Calculated properties

When intact adsorbed HF on silanol-terminated SiO₂ (α-cristobalite, (101) face) with 4.9 single ≡Si–OH sites per nm² (coverage = 0.61/nm2) is calculated with r²SCAN on r²SCAN+rVV10 geometries, the vacuum level with the adsorbate relative to that of the adsorbate-free surface is 0.06 eV.

We ran r²SCAN on r²SCAN+rVV10 geometries on intact adsorbed MeOH on amorphous HfO2 with 6.7 OH per nm² (coverage 0.84 per nm²) (remark: one small patch, and a learned potential made the glass) and found that its vacuum level with the adsorbate relative to that of the adsorbate-free surface is -0.29 eV.

We ran r²SCAN on r²SCAN+rVV10 geometries on reacted AlMe3 (split into C2H6Al (on F) and CH3 (on Al)) on amorphous Al₂O₃ with 7.2 F atoms/nm² (coverage = 0.90/nm2) (remark: one small patch, and a learned potential made the glass; the surface is metastable, as it has a lower form; other products may be lower) and found that its vacuum level with the adsorbate relative to that of the adsorbate-free surface is -0.95 eV.

We ran r²SCAN on r²SCAN+rVV10 geometries on reacted HF (split into F (on In and Zn) and H (on O)) on bare amorphous InGaZnO4 (coverage 0.86 per nm²) (remark: one small patch, and a learned potential made the glass; other products may be lower) and found that its vacuum level with the adsorbate relative to that of the adsorbate-free surface is -0.82 eV.

When reacted N2O (split into N2 (with no bond to the surface) and O (on Si)) on Si(100)-(2×1):Cl with Cl–Si–Si–Cl dimers (coverage = 0.85/nm2) is calculated with r²SCAN on r²SCAN+rVV10 geometries (remark: other products may be lower), the vacuum level with the adsorbate relative to that of the adsorbate-free surface is -0.01 eV.

When intact adsorbed RuCp2 on bare (101̄0) face of AlN (coverage = 1.08/nm2) is calculated with r²SCAN on r²SCAN+rVV10 geometries (remark: partly dissociated, with a bond stretched by over 18%), the vacuum level with the adsorbate relative to that of the adsorbate-free surface is -1.15 eV.

We ran r²SCAN on r²SCAN+rVV10 geometries on intact adsorbed BCl3 on bare (100) face of MgO (coverage = 0.71/nm2) (remark: a bond of the surface opens) and found that its vacuum level with the adsorbate relative to that of the adsorbate-free surface is 0.95 eV.

When the adsorbed product of the step N-H* + Hf(NEt2)4 → N-Hf(NEt2)3* + HNEt2 on β-Si₃N₄ (0001) with surface densities of 6.0 nm⁻² for NH₂ and 6.0 nm⁻² for NH (coverage = 0.67/nm2) is calculated with r²SCAN on r²SCAN+rVV10 geometries (remark: the product may have lower forms), the vacuum level with the adsorbate relative to that of the adsorbate-free surface is 0.37 eV.